Calculated properties

Heusler Fe2MnGe by SevenNet-l3i5 (machine-learned potential) → ΔH_f -0.17 eV atom⁻¹
iron aluminum germanide Fe6AlGe (space group P-6m2, #187), Mn_Fe (site 1 of 2), 1 in 18 by DFT-r2SCAN → unit-cell parameter a 5.230 angstrom, c 4.234 angstrom, average distance from the dopant site to its 12 nearest neighbors 2.611 angstrom, ΔV/V (per-atom volumes) 0.854 %
calcium gold bismuth selenide CaAuBiSe3 (space group P2_1/m, #11), (001) face, 9.5 Å film by DFT-r2SCAN (remark: doubtful: it includes the strain energy of another functional's geometry) → surface formation energy 0.28 J/m²
MgO8Cl2 (space group P2_1/c, #14), Se_Cl, 1 in 8 by HSEsol (remark: doubtful: the cell isn't fully relaxed) → calculated largest gap near E_F 4.455 eV, calculated HOMO-LUMO energy gap ΔE_HL 2.433 eV, net spin magnetization integrated over the cell 1 Bohr magnetons, maximum spin magnetic moment on a single atom 0.704 Bohr magnetons